Within DFT (r2SCAN), RbTaTeO6 (#163) is found to have an average volume per atom of 17.0 A^3/atom. Sr2CuRh3O8 (Cm) was studied in r2SCAN+U, where its 3d-projected electron count per Cu site in the occupied bands equals 9.3, its VBM-referenced center of mass of the occupied Cu 3d partial DOS equals -3.69 eV, its 4d-projected electron count per Rh site in the occupied bands equals 7.2, its VBM-referenced center of mass of the occupied Rh 4d partial DOS equals -2.60 eV, its 2p-projected electron count per O site in the occupied bands equals 5.0 and its VBM-referenced center of mass of the occupied O 2p partial DOS equals -3.95 eV. Within r2SCAN+U, strontium ferrate(IV) (#12) is found to have an electron effective mass in a direction tilted 2 degrees from the perpendicular to the ab plane of 11 mₑ, an electron mass 2° off the a-axis of 32 mₑ and an electron m* (∥ b) of 37 mₑ. SbTe2 (#64) was studied in r2SCAN+rVV10, where its wavelength at the reflectance minimum equals 420 nm and its R_min at the reflectivity dip equals 57 %.